Simulation summary

Fe substituting for Ti (FeTi) in anatase titanium dioxide (charge -2, spin 2, about D2d symmetry, nucleus: Ti with 6 O at 1.83 to 2.00 Å, 3.75 Å from the atom with the most spin, mean of 4 alike) was studied in r2SCAN on HSE06 geometries (remark: not checked against measurements), where its quadrupole coupling constant eQV_zz/h for titanium-47 equals -23.6 MHz.